compound; space group; system; measured; functional; remark; result
MgCa₅Te₄S₂; C2/m; -; -; r2SCAN; -; "S–neighbour distance averaged over the 6 closest atoms 2.950 Å; Te–neighbour distance averaged over the 6 closest atoms 3.120 Å"
Cu₂CoSc₃; Cmmm; -; -; PBEsol; -; "DOS within ~0.4 eV of E_F 0.705 states/eV per atom; spin polarization near the Fermi level 0.36 %; G_H 42.43 GPa; modulus of elasticity (Hill average) 112.4 GPa; largest single-site spin moment (m_max) 0.279 μB; Poisson's ratio (Hill) 0.325"
ilmenite NiTiO3; R-3; -; formation enthalpy -1202.4 kJ/mol, or -2.4924 eV/atom (298 K); PBEsol; -; formation enthalpy -2.11 eV per atom
mercury selenide; Pnma; -; HgSe (zinc blende, F-43m): hole mass 0.78 m_e (single value); LDA; -; orientationally averaged effective hole mass (harmonic average) 0.604 m₀
scheelite lanthanum niobate(101) slab; -; d_slab = 4.9 Å; -; PBEsol; -; CBM depth below vacuum 2.54 eV
Sn₃AgRh₄La₂; C222; Pb incorporated on the Sn sublattice (PbSn) (8-fold site), 1 of 9 replaced; -; PET-OMat-S (machine-learned potential); -; energy of substitution 0.68 eV
PdCaBN; P4/nmm; Sr incorporated on the Ca sublattice (SrCa), 1 of 16 replaced; -; r2SCAN; -; "cell parameter a 3.776 Å; c lattice constant 7.607 Å; average of the 5 shortest interatomic distances from the doping site 2.686 Å; volumetric strain based on volume per atom 0.646 %"
Cu₂LiSi; Fm-3m; -; -; PBEsol; -; DOS within ~0.4 eV of E_F 0.213 states/eV per atom
Al₄In₃AsSb₆; R3m; neutral interstitial Cu (Cuᵢ), pure-element reservoirs, 42-atom supercell; -; PBEsol; doubtful: it relaxed to a cell whose proportions differ from the given one's by over 8%; formation enthalpy 1.39 eV
AmCl3; P63/m; (0001) surface, 6.2 Å film; -; LDA+U; doubtful: the result may have an error that comes from the set-up or the analysis; largest single-site spin moment (m_max) 5.990 μB
VK₂Cl₃F; Immm; -; -; r2SCAN+rVV10; "not the ground state; doubtful: it includes the strain energy of another functional's geometry"; formation enthalpy -2.34 eV per atom
ZrTi5C6; P-3m1; V substituting for Ti (site 1 of 3), 20% V; -; r2SCAN+SOC; -; DOS within ~0.4 eV of E_F 0.224 states/eV per atom
ZnBaGe₃; I4mm; Au incorporated on the Zn sublattice (AuZn), 1 of 5 replaced; -; PET-OMAD-S (machine-learned potential); -; energy of substitution -0.67 eV
InCuMg₄; C2/c; -; -; HSE06; -; DOS within ~0.4 eV of E_F 0.306 states/eV per atom
wolframite-type indium vanadate; P2/c; Ag incorporated on the In sublattice (Ag_In), 1 of 4 replaced; -; PBEsol; -; energy of substitution 4.91 eV
PdPtCa₂; Fm-3m; -; -; HSE06; -; "DOS within ~0.2 eV of E_F 0.225 states/eV per atom; ⟨v_F⟩ 6.710 10⁵ m/s"
SnGa₃Zn₄La₂; P-4m2; -; -; r2SCAN+SOC; -; DOS within ~0.4 eV of E_F 0.264 states/eV per atom
CsKZn2As2; P-3m1; (11-20) surface, 6.3 Å film; -; r2SCAN; -; γ_surf 0.45 J m-2
ZrS2Br2; P-1; sheet, 2 layers; -; HISS; -; "calculated direct band gap 2.838 eV; orientationally averaged effective hole mass (harmonic average) 2.813 m₀"
Y₂S₂Se; Immm; -; -; SevenNet-l3i5 (machine-learned potential); -; "G_H 23.66 GPa; modulus of elasticity (Hill average) 61.16 GPa; Poisson's ratio (Hill) 0.293; longitudinal wave velocity of the polycrystalline aggregate 4.604 km/s; speed of sound (shear waves, polycrystal) 2.493 km/s; Θ_D (elastic) 272.8 K"
Zn₃BeTe₃S; R3m; -; -; PBEsol; -; electron effective mass 0.24 m₀
ScIn2CrO6; R3; Sn substituting for In (site 2 of 2), 1 in 8; -; HSE06; -; "calculated max. energy gap near E_F 2.180 eV; calculated gap between the highest occupied and lowest unoccupied levels 0.503 eV; cell spin magnetic moment 11 μB; largest single-site spin moment (m_max) 2.867 μB"
InAg₃Mg₂; Cmmm; -; -; r2SCAN+D3(BJ)+SOC; -; DOS within ~0.4 eV of E_F 0.235 states/eV per atom
Ni; Fm-3m; W substituting for Ni, 3.7% W; -; PBEsol; -; "cell parameter a 3.482 Å; average of the 12 shortest interatomic distances from the doping site 2.471 Å; volumetric strain based on volume per atom 1.687 %"
PdY₂Ge(010) slab; Amm2; d_slab = 7.7 Å; -; r2SCAN; -; "mean nearest-neighbor separation 2.780 Å; separation of the film's two opposite outermost atomic planes 5.857 Å; shortest interatomic distance 2.523 Å"
ilmenite-type LiNbO3; R-3; Si substituting for O, 1 in 24; -; HSE06; -; "cell parameter a 5.330 Å; c lattice constant 15.30 Å; average of the 4 shortest interatomic distances from the doping site 2.414 Å; volumetric strain based on volume per atom 6.974 %"
Cd4SeTe3; Amm2; -; -; PBEsol; -; formation enthalpy -0.41 eV per atom
Sn₂PbSe₂Te; P3m1; -; -; PBEsol; without LO-TO splitting; highest optical phonon frequency at Γ 149 cm⁻¹
ZrNi2P2; I4/mmm; Mo substituting for Zr, 1 in 5; -; r2SCAN; -; "cell parameter a 3.676 Å; c lattice constant 9.557 Å; average of the 16 shortest interatomic distances from the doping site 2.944 Å; volumetric strain based on volume per atom 0.324 %"
CrTi₄N₅(001) slab; I4/mmm; d_slab = 10.4 Å; -; HISS; not the ground state; "DOS within ~0.2 eV of E_F 0.339 states/eV per atom; spin polarization near the Fermi level 3.48 %; largest single-site spin moment (m_max) 2.611 μB"
trichromium silicide; Pm-3n; In incorporated on the Si sublattice (InSi), 1 of 8 replaced; -; SCAN; doubtful: it includes the strain energy of another functional's geometry; energy of substitution 3.28 eV
InZnMg(11-20) slab; P-6m2; d_slab = 6.9 Å; -; r2SCAN; -; γ_surf 0.66 J m-2